Calculated properties

compound, space group, case, method, remark, result
orthorhombic antimony(III) selenide, -, "Al dopant on a Sb site (AlSb), site 4c at 0.25 0.25 0.44", r²SCAN+rVV10 with HSE06 band edges, "further charges may be stable; The perfect crystal gains by a distortion that a defect or a carrier set off in another calculation, so it is probably unstable at 0 K, and these numbers are for the undistorted form", no. of unpaired e⁻ (charge 0) 0.00; no. of unpaired e⁻ (charge -1) 1; no. of unpaired e⁻ (charge -2) 0.00
ferroelectric orthorhombic zirconium oxide, -, "As dopant on an O site (AsO), site 4a at 0.13 0.43 0.36", r²SCAN with HSE06 band edges, further charges may be stable, no. of unpaired e⁻ (charge +3) 0.00; no. of unpaired e⁻ (charge +1) 0.00; no. of unpaired e⁻ (charge 0) 1; no. of unpaired e⁻ (charge -1) 0.00
Sr2Sc2B4O11, P-1, "Be dopant on a B site (BeB), site 2i at 0.15 0.84 0.9", r²SCAN with HSE06 band edges, further charges may be stable, no. of unpaired e⁻ (charge +1) 0.00; no. of unpaired e⁻ (charge 0) 1; no. of unpaired e⁻ (charge -1) 0.00
half-Heusler CoHfSb, -, C dopant on a Sb site (CSb), r²SCAN with HSE06 band edges, -, no. of unpaired e⁻ (charge 0) 1; no. of unpaired e⁻ (charge -1) 0.00